First-principles data

r2SCAN predicts that a (40-1) slab of monoclinic barium strontium magnesium fluoride (Ba3SrMg4F16) (Cm) has an E_surf of 0.68 J/m².
r2SCAN gives the (10-10) surface of RaCa2O3 (P-3m1) an E_surf of 0.47 J/m².
r²SCAN+rVV10 gives a (010) slab of orthorhombic Bi2O2S (Pnnm) (remark: may be polar) an E_surf of 1.55 J/m².
r2SCAN predicts that a (13-41) slab of rhombohedral intermetallic V6Mo (R-3) has an E_surf of 2.91 J/m².
r²SCAN+rVV10 predicts that a (100) slab of orthorhombic barium magnesium telluride (BaMgTe2) (Pnma) has an E_surf of 0.59 J/m².
r2SCAN gives a (0001) slab of hexagonal yttrium aluminum germanide (YAl3Ge3) (P6_3/mmc) an E_surf of 0.57 J/m².
r2SCAN predicts that a (01-12) slab of rhombohedral magnesium tin oxide (MgSnO3) (R3c) (remark: may be polar) has an E_surf of 1.87 J/m².
r2SCAN predicts that a (221) slab of monoclinic Sc8C2N3 (C2/m) has an E_surf of 1.25 J/m².
r²SCAN+rVV10 predicts that a (130) slab of tetragonal Cd5TeS4 (I-4) has an E_surf of 0.65 J/m².
r2SCAN predicts that the (11-20) surface of Zr5CSb3 (P63/mcm) has an E_surf of 1.17 J/m².
r2SCAN predicts that a (11-23) slab of rhombohedral Zn4TeSe3 (R3m) has an E_surf of 0.48 J/m².
r2SCAN gives a (10-11) slab of TiP-type HfP (P6_3/mmc) an E_surf of 1.66 J/m².
r2SCAN gives a (100) slab of tetragonal intermetallic Nb8Re (I4/mmm) an E_surf of 2.55 J/m².
r2SCAN gives a (210) slab of cubic intermetallic Ti2NbSn (Fm-3m) an E_surf of 1.98 J/m².
r2SCAN gives a (111) slab of tetragonal barium lanthanum zinc oxide (BaLa2ZnO5) (I4/mcm) an E_surf of 1.00 J/m².
r²SCAN+rVV10 predicts that a (201) slab of orthorhombic cesium tungsten oxide (Cs2WO4) (Pnma) has an E_surf of 0.37 J/m².
r2SCAN gives the (11-1) surface of B4C (Cm) (remark: may be polar) an E_surf of 3.52 J/m².
r2SCAN gives the (001) surface of TaNb12Al3 (Pmmm) an E_surf of 2.35 J/m².
r²SCAN+rVV10 predicts that a (10-13) slab of hexagonal strontium indium oxide (SrIn12O19) (P6_3/mmc) (remark: perhaps lowered by a distortion) has an E_surf of 1.58 J/m².
r2SCAN gives a (22-1) slab of monoclinic zirconium oxide (Zr5O2) (C2/c) an E_surf of 1.80 J/m².
r²SCAN+rVV10 gives a (11-20) slab of rhombohedral In4HgAs4Se (R3m) an E_surf of 0.61 J/m².
r²SCAN+rVV10 gives the (100) surface of CdZn4Te5 (I-4) an E_surf of 0.52 J/m².
r²SCAN+rVV10 predicts that a (100) slab of monoclinic cesium lutetium iodide (Cs3LuI6) (C2) (remark: perhaps lowered by a distortion) has an E_surf of 0.13 J/m².
r2SCAN predicts that a (11-20) slab of hexagonal intermetallic DyFe4Be (P6/mmm) has an E_surf of 2.03 J/m².
r2SCAN predicts that a (10-10) slab of trigonal GaBaIO6 (P312) (remark: may be polar) has an E_surf of 1.01 J/m².
r2SCAN gives a (114) slab of tetragonal sodium erbium molybdenum oxide (NaErMo2O8) (I-4) an E_surf of 0.69 J/m².
r²SCAN+rVV10 gives a (001) slab of monoclinic lead sulfide (PbS3) (P2_1/m) an E_surf of 0.18 J/m².
r2SCAN gives a (011) slab of orthorhombic strontium rhodium platinum boride (Sr2Rh4PtB4) (Fmmm) an E_surf of 1.67 J/m².
r2SCAN gives a (101) slab of tetragonal AgBTe2 (I-42d) an E_surf of 0.31 J/m².
r2SCAN predicts that a (100) slab of tetragonal BeCN2 (I-4m2) has an E_surf of 0.51 J/m².
r2SCAN gives a (001) slab of monoclinic intermetallic La5Ni2Cu5 (C2/m) (spin polarisation off) an E_surf of 0.98 J/m².
r²SCAN+rVV10 gives the (103) surface of In5Bi3 (I4/mcm) an E_surf of 0.49 J/m².